Simulation summary

We ran DFT (r2SCAN) on Mn₂TcB (Pnma, #62) and found that its modulus of rigidity (G) is 117 GPa and its E-modulus is 287 GPa. We ran r2SCAN+U+rVV10 on ZrFeF₇ (Immm, #71) and found that its formation enthalpy is -3.4 eV/atom. We ran DFT (r2SCAN) on CdMgO₂ (I4₁/amd, #141) and found that its ρ is 6.17 g/cc, its E_compound − E_competing phases is 88 meV/atom and its atomization energy per atom is 4.14 eV/atom. When BiBeLi (P6₃mc, #186) is calculated with hybrid DFT (HSE06), the calculated energy band gap is 1.1 eV.